Simulation summary

Sc at the Σ19 (116)[1-10] symmetric tilt grain boundary in bcc Mo, 1.63 solute atoms per nm² by r2SCAN (remark: this method missed its lab check) -> ΔE_seg of the lowest-energy segregation site vs. the most stable bulk Mo site (negative = favourable) -1.27 eV